DFT results

Calculations on Sn substituting for Si at the (0001) single Shockley-type stacking fault, (3,1) in Zhdanov notation, in hexagonal carborundum (#186) (4H polytype, Zhdanov numbers counted towards the Si face, charge 0) with r2SCAN (VASP) (remark: not checked against measurements) yield a stacking-fault segregation energy (site closest to the fault plane, bulk h-site reference, negative if favorable) of 0.045 eV and a segregation energy at the most stable site near the fault (relative to the bulk hexagonal site, negative if bound) of -0.007 eV. Calculations on Se on Ru's site at the I1 stacking fault on (0001) in Ru (P63/mmc) with PBEsol on r2SCAN geometries (remark: not checked against measurements; the reference site may not be converged) yield a ΔE_seg (site adjacent to the fault plane, nearest position, negative = segregation favored) of -0.443 eV.